With PBEsol, we obtain for Cl_N in zinc blende boron nitride (net charge +2 e) (remark: from a small supercell, whose images affect the defect strongly) a distance from Cl to B (the 4 nearest B) of 1.85 Å and a stretching force constant between Cl and B (the 4 nearest B) of 6.6 eV/Å².
With ωB97M-V//ωB97X-D3(BJ), we obtain for the gas-phase ion-pair formation e⁻ + HfCl3(NHtBu) → HfCl3⁻ + NHtBu⁺ (rearranged) + e⁻ (remark: not checked against measurements) a thermochemical threshold energy at 0 K of 8.14 eV.